Computed values

With HSE06 + SOC, we obtain for wurtzite GaSb in P63mc a undoped Seebeck coefficient with scattering by density of states (300 K) of -211 μV/K.
With r²SCAN + SOC, we obtain for příbramite (CuSbSe2) (remark: The undoped crystal's own electrons and holes change the coefficient by 10 μV/K or more up to 10¹⁸ per cm³ at 600 K and up to 10²⁰ at 900 K, and the second set's often at heavier doping and lower temperature too. Those values, of which some even have their sign reversed, hang on the gap, and on giving electrons and holes the same relaxation time. r2SCAN usually makes a gap too narrow) a undoped Seebeck coefficient with scattering by density of states (300 K) of -918 μV/K.
With HSE06 + SOC, we obtain for α-SnS a undoped Seebeck coefficient with scattering by density of states (300 K) of -509 μV/K.
Calculations on BaYCuTeSe2 in Cmcm with HSE06 + SOC yield a undoped Seebeck coefficient with scattering by density of states (600 K) of 27 μV/K.
Calculations on Ba8Bi4H2O in I4/mmm with r²SCAN + SOC (remark: The undoped crystal's own electrons and holes change the coefficient by 10 μV/K or more up to 10¹⁸ per cm³ at 600 K and up to 10¹⁹ at 900 K, and the second set's often at heavier doping and lower temperature too. Those values hang on the gap, and on giving electrons and holes the same relaxation time. r2SCAN usually makes a gap too narrow) yield a undoped Seebeck coefficient with scattering by density of states (300 K) of -68 μV/K.
With HSE06 + SOC, we obtain for SrCuScS3 in Cmcm a undoped Seebeck coefficient with scattering by density of states (900 K) of -614 μV/K.
Calculations on Ba6Te5Se in C2/m with HSE06 + SOC yield a undoped Seebeck coefficient with scattering by density of states (900 K) of -458 μV/K.
With r²SCAN + SOC, we obtain for monoclinic SiAs (remark: The undoped crystal's own electrons and holes change the coefficient by 10 μV/K or more up to 10¹⁸ per cm³ at 900 K, and the second set's often at heavier doping and lower temperature too. Those values hang on the gap, and on giving electrons and holes the same relaxation time. r2SCAN usually makes a gap too narrow. HSE06 gives these bands a gap of 1.52 eV) a undoped Seebeck coefficient with scattering by density of states (900 K) of 16 μV/K.
With HSE06 + SOC, we obtain for Sr5Sn3 in I4/mcm a undoped Seebeck coefficient with scattering by density of states (300 K) of -31 μV/K.
Calculations on Rb2SnAs2 in Ibam with HSE06 + SOC yield a undoped Seebeck coefficient with scattering by density of states (900 K) of -883 μV/K.
Calculations on SrSn3Te4 in P4/mmm with HSE06 + SOC yield a undoped Seebeck coefficient with scattering by density of states (900 K) of 26 μV/K.
Calculations on Tl2ZrS3 in P21/m with HSE06 + SOC yield a undoped Seebeck coefficient with scattering by density of states (600 K) of 845 μV/K.
Calculations on Sr5As4 in Cmce with r²SCAN + SOC (remark: The undoped crystal's own electrons and holes change the coefficient by 10 μV/K or more up to 10¹⁸ per cm³ at 600 K and up to 10¹⁹ at 900 K, and the second set's often at heavier doping and lower temperature too. Those values hang on the gap, and on giving electrons and holes the same relaxation time. r2SCAN usually makes a gap too narrow. HSE06 gives these bands a gap of 1.03 eV) yield a undoped Seebeck coefficient with scattering by density of states (300 K) of 706 μV/K.
With r²SCAN + SOC, we obtain for CaRh2O4 in Pnma (remark: The undoped crystal's own electrons and holes change the coefficient by 10 μV/K or more up to 10¹⁹ per cm³ at 900 K, and the second set's often at heavier doping and lower temperature too. Those values, of which some even have their sign reversed, hang on the gap, and on giving electrons and holes the same relaxation time. r2SCAN usually makes a gap too narrow. HSE06 gives these bands a gap of 2.76 eV; The holes are so heavy that they may hop rather than move in bands, which the calculation assumes) a undoped Seebeck coefficient with scattering by density of states (600 K) of -1023 μV/K.
With r²SCAN + SOC, we obtain for AgCuAl2O4 in P-6m2 (remark: The undoped crystal's own electrons and holes change the coefficient by 10 μV/K or more up to 10¹⁸ per cm³ at 900 K, and the second set's often at heavier doping and lower temperature too. Those values hang on the gap, and on giving electrons and holes the same relaxation time. r2SCAN usually makes a gap too narrow. HSE06 gives these bands a gap of 2.34 eV) a undoped Seebeck coefficient with scattering by density of states (600 K) of -987 μV/K.
Calculations on ScB2C2 in Pbam with r²SCAN + SOC (remark: The undoped crystal's own electrons and holes change the coefficient by 10 μV/K or more up to 10²¹ per cm³ at 300 K, up to 10²¹ at 600 K and up to 10²¹ at 900 K, and the second set's often at heavier doping and lower temperature too. Those values, of which some even have their sign reversed, hang on the overlap, and on giving electrons and holes the same relaxation time. r2SCAN can close a real gap) yield a undoped Seebeck coefficient with scattering by density of states (900 K) of 4 μV/K.
With r²SCAN + SOC, we obtain for Ba2PbUO6 in Fm-3m (remark: The undoped crystal's own electrons and holes change the coefficient by 10 μV/K or more up to 10¹⁹ per cm³ at 600 K and up to 10²⁰ at 900 K, and the second set's often at heavier doping and lower temperature too. Those values, of which some even have their sign reversed, hang on the gap, and on giving electrons and holes the same relaxation time. r2SCAN usually makes a gap too narrow. HSE06 gives these bands a gap of 2.46 eV; The electrons are so heavy that they may hop rather than move in bands, which the calculation assumes) a undoped Seebeck coefficient with scattering by density of states (600 K) of 1004 μV/K and a undoped Seebeck coefficient with scattering by density of states (900 K) of 736 μV/K.
With HSE06 + SOC, we obtain for K2Pt in Fm-3m (remark: The holes are so heavy that they may hop rather than move in bands, which the calculation assumes) a undoped Seebeck coefficient with scattering by density of states (900 K) of -968 μV/K.
With r²SCAN + SOC, we obtain for MgSb4Te7 in P-3m1 (remark: The undoped crystal's own electrons and holes change the coefficient by 10 μV/K or more up to 10¹⁸ per cm³ at 300 K, up to 10¹⁹ at 600 K and up to 10²⁰ at 900 K, and the second set's often at heavier doping and lower temperature too. Those values, of which some even have their sign reversed, hang on the gap, and on giving electrons and holes the same relaxation time. r2SCAN can close a real gap. HSE06 gives these bands a gap of 0.12 eV) a undoped Seebeck coefficient with scattering by density of states (300 K) of 16 μV/K and a undoped Seebeck coefficient with scattering by density of states (900 K) of -19 μV/K.
Calculations on stibnite Sb2S3 in Pnma with r²SCAN + SOC yield a undoped Seebeck coefficient with scattering by density of states (600 K) of -713 μV/K.
With r²SCAN + SOC, we obtain for CuAuAl2O4 in P-6m2 (remark: The undoped crystal's own electrons and holes change the coefficient by 10 μV/K or more up to 10¹⁸ per cm³ at 900 K, and the second set's often at heavier doping and lower temperature too. Those values hang on the gap, and on giving electrons and holes the same relaxation time. r2SCAN usually makes a gap too narrow. HSE06 gives these bands a gap of 2.11 eV) a undoped Seebeck coefficient with scattering by density of states (600 K) of -830 μV/K.
With r²SCAN + SOC, we obtain for AgCuGa2O4 in P-6m2 (remark: The undoped crystal's own electrons and holes change the coefficient by 10 μV/K or more up to 10¹⁹ per cm³ at 600 K and up to 10²⁰ at 900 K, and the second set's often at heavier doping and lower temperature too. Those values, of which some even have their sign reversed, hang on the gap, and on giving electrons and holes the same relaxation time. r2SCAN usually makes a gap too narrow. HSE06 gives these bands a gap of 1.64 eV) a undoped Seebeck coefficient with scattering by density of states (300 K) of -965 μV/K.
Calculations on Ag4TeO5 in I4/m with HSE06 + SOC yield a undoped Seebeck coefficient with scattering by density of states (600 K) of -702 μV/K and a undoped Seebeck coefficient with scattering by density of states (900 K) of -458 μV/K.
Calculations on ZnInGaO4 in R3m with r²SCAN + SOC yield a undoped Seebeck coefficient with scattering by density of states (900 K) of -946 μV/K.